compound  symmetry  theory  result
CuCoO2  P63/mmc  r2SCAN, with a whole hole  cross-section at the first peak of the O K edge with a whole hole 1.523 Mb; first peak of the O K edge with a whole hole 531.6 eV; first inflection of the O K edge with a whole hole 531.1 eV; tallest peak of the O K edge with a whole hole 531.6 eV
TiRuO4  Cmmm, orthorhombic  r2SCAN, with a whole hole  cross-section at the first peak of the O K edge with a whole hole 0.614 Mb
Ba2Ti2Fe2As4O  I4/mmm, tetragonal  r2SCAN, with a whole hole  cross-section at the first peak of the O K edge with a whole hole 1.035 Mb